Simulation summary

Q: What does r2SCAN meta-GGA give for a pair made of a nitrogen substitutional and an antimony substitutional in Ge (at the measured lattice, charge 0, C3v symmetry, local vibrational mode: the only one, 2-fold degenerate)?
A: The proportion of the vibrational mode's kinetic energy localised on the nitrogen of the defect is 0.92, the maximum kinetic energy distribution (KED) fraction among the 3 germanium atoms 1.95 Å from the defect's nitrogen is 0.03, the 2nd highest kinetic energy distribution (KED) fraction among the 3 germanium atoms 1.95 Å from the defect's nitrogen is 0.03 and the fraction of the mode's kinetic energy on a Ge atom 1.95 Å from the defect's N atom (3rd largest fraction among 3 such atoms) is 0.03.

Task: estimate the r2SCAN meta-GGA result for a pair made of a boron-for-silicon substitution and an oxygen vacancy defect in alpha-quartz SiO2 [P3221, #154] (charge 0, C1 symmetry, local vibrational mode: the 3rd highest of 4, in a phonon gap).
Answer: mode kinetic energy fraction on O at 1.37 Å from the defect B atom (higher value of 2 such neighbors) 0.26, fractional contribution of a nearby silicon atom to the kinetic energy of the mode (greater of 2 such contributions) 0.23, proportion of the vibrational mode's kinetic energy localised on the boron of the defect 0.17, modal KE fraction (O neighbour, 1.36 Å from defect B) 0.10, normalised kinetic energy distribution (KED) weight of the Si atom contributing less to the mode out of 2 nearby 0.10 and mode kinetic energy fraction on O at 1.37 Å from the defect B atom (lower value of 2 such neighbors) 0.06

Q: What does r2SCAN meta-GGA give for a pair made of a gallium vacancy defect and a hydrogen interstitial in GaN (charge -1, C1 but nearly Cs symmetry, local vibrational mode: the 2nd highest of 4, a bend or wag of H across its bond to N)?
A: The proportion of the vibrational mode's kinetic energy localised on the hydrogen of the defect is 0.92, the modal KE fraction (N neighbour, 1.03 Å from defect H) is 0.07 and the vibration angle of the defect's H atom with respect to the c-axis is 60 deg.

Q: What does r2SCAN meta-GGA give for a fluorine-for-oxygen substitution in hafnon (HfSiO4) (charge +1, Cs symmetry, local vibrational mode: the only one, mainly a stretch of Si-F, in a phonon gap) (remark: may lie within the host's longitudinal optical band)?
A: The proportion of the vibrational mode's kinetic energy localised on the fluorine of the defect is 0.40, the squared amplitude of the normalized mass-weighted eigenvector on a Si atom 1.68 Å from the defect F is 0.29 and the vibration angle of the defect's F atom with respect to the c-axis is 61 deg.

Q: What does r2SCAN meta-GGA give for a pair made of a silicon-on-carbon antisite defect and a carbon vacancy defect in 4H-SiC [P63mc, #186] (4H polytype, charge +2, C1 symmetry, local vibrational mode: the 2nd highest of 2, in a phonon gap)?
A: The proportion of the vibrational mode's kinetic energy localised on the silicon of the defect is 0.43, the E_kin(atom)/E_kin(mode) for one Si at 2.16 Å from the defect Si is 0.21, the E_kin(atom)/E_kin(mode) for one Si at 2.19 Å from the defect Si is 0.12, the E_kin(atom)/E_kin(mode) for one Si at 2.15 Å from the defect Si is 0.10 and the vibration angle of the defect's Si atom with respect to the c-axis is 67 deg.

Q: What does r2SCAN meta-GGA give for Si on Ga's site in β-Ga2O3 [C2/m] (charge +1, at a 4-fold site of Ga, Cs symmetry, local vibrational mode: the 4th highest of 4, mostly of atoms other than the defect's Si) (remark: may lie within the host's longitudinal optical band)?
A: The modal KE fraction (O neighbour, 1.66 Å from defect Si) is 0.39, the KE(O)/KE(mode) for O at 1.65 Å from defect Si (maximum over 3 such atoms) is 0.19, the proportion of the vibrational mode's kinetic energy carried by an O neighbour 1.65 Å away from the Si of the defect (2nd greatest share of 3 such neighbours) is 0.15, the fraction of the mode's kinetic energy on an O atom 1.65 Å from the defect's Si (3rd largest fraction among 3 such atoms) is 0.14 and the proportion of the vibrational mode's kinetic energy localised on the silicon of the defect is 0.03.

Q: What does r2SCAN meta-GGA give for a pair made of a platinum substitutional and an oxygen interstitial in Si (charge +1, Cs symmetry, local vibrational mode: the 2nd highest of 2, mostly of atoms other than the defect's O)?
A: The squared amplitude of the normalized mass-weighted eigenvector on a Si atom 1.62 Å from the defect O is 0.51 and the squared amplitude of the normalized mass-weighted eigenvector on a Si atom 1.61 Å from the defect O is 0.44.

Q: What does r2SCAN meta-GGA give for a pair made of a magnesium-for-hafnium substitution and a hydrogen interstitial in HfZrO4 [Pc, #7] (polar orthorhombic phase, Hf and Zr in alternate (001) planes, charge -1, C1 symmetry, local vibrational mode: the highest of 2, mainly a stretch of O-H)?
A: The proportion of the vibrational mode's kinetic energy localised on the hydrogen of the defect is 0.94 and the modal KE fraction (O neighbour, 0.97 Å from defect H) is 0.06.

Task: estimate the r2SCAN meta-GGA result for a pair made of a scandium-for-aluminum substitution and a hydrogen interstitial in AlN (charge +1, Cs symmetry, local vibrational mode: the 2nd highest of 3, a bend or wag of H across its bond to N).
Answer: proportion of the vibrational mode's kinetic energy localised on the hydrogen of the defect 0.88 and vibration angle of the defect's H atom with respect to the c-axis 19 deg

Task: estimate the r2SCAN meta-GGA result for a pair made of a carbon-for-oxygen substitution and a hydrogen interstitial in alpha-Al2O3 (charge +3, C1 symmetry, local vibrational mode: the 2nd highest of 4, a bend or wag of H across its bond to C).
Answer: proportion of the vibrational mode's kinetic energy localised on the hydrogen of the defect 0.88, proportion of the vibrational mode's kinetic energy localised on the carbon of the defect 0.08 and vibration angle of the defect's H atom with respect to the c-axis 16 deg

Task: estimate the r2SCAN meta-GGA result for a hydrogen interstitial in cubic Y2O3 [Ia-3, #206] (charge +1, C1 symmetry, local vibrational mode: the 3rd highest of 3, a bend or wag of H across its bond to O).
Answer: proportion of the vibrational mode's kinetic energy localised on the hydrogen of the defect 0.94, modal KE fraction (O neighbour, 0.99 Å from defect H) 0.03 and vibration angle of the defect's H atom from a ⟨110⟩ direction 2 deg

Q: What does r2SCAN meta-GGA give for a pair made of a magnesium-for-silicon substitution and a phosphorus-for-silicon substitution in beta-Si3N4 (charge -1, C1 symmetry, local vibrational mode: the 2nd highest of 4 found about its light atoms, mostly of atoms other than the defect's P) (remark: further local modes may be missing)?
A: The fraction of the mode's kinetic energy on a nearby N atom is 0.40, the modal KE fraction (N neighbour, 1.57 Å from defect P) is 0.28 and the proportion of the vibrational mode's kinetic energy localised on the phosphorus of the defect is 0.06.